DFT results

When an O atom (bonded to 3 Hf at 2.09 to 2.17 Å; 4.8 Å from the defect's centre; 3.3 Å into the amorphous HfO2 from the SiO2/HfO2 interface nearest the channel's upper face) at an O vacancy (charge 0; 2.7 Å into the amorphous HfO2 from the SiO2/HfO2 interface nearest the channel's upper face) in a stack of film of HfO2 on SiO2-covered Si(001) is calculated with HSE06 (remark: one small model of the interface), the O IAO charge (ground state) is -0.78 e.